First-principles data

MACE-MPA-0 (machine-learned potential) gives Ti3Zn (Pm-3m, No. 221) a volume of 16 Å³/atom.
hybrid DFT (HSE06) gives Pb2CdSe3 (P-3m1, No. 164) a volume of 27 Å³/atom.
DFT (PBEsol) predicts that PrAlH6 (R-3m, No. 166) has a volume of 9 Å³/atom.
DFT (PBEsol) predicts that YSc2S3 (P-3m1, No. 164) has a volume of 18 Å³/atom.
hybrid DFT (HSE06) predicts that FrAg2CuS2 (C2/m) has a volume of 33 Å³/atom.
r2SCAN+rVV10 predicts that Mo4Cr3 (I4/mmm, No. 139) has a volume of 14 Å³/atom.
DFT (r2SCAN) predicts that ZnCd5Be2S4Te4 (Cm, No. 8) has a volume of 26 Å³/atom.
PET-OMAD-S+D3(BJ) (machine-learned potential) predicts that Li4SrAs2 (R-3m) has a volume of 18 Å³/atom.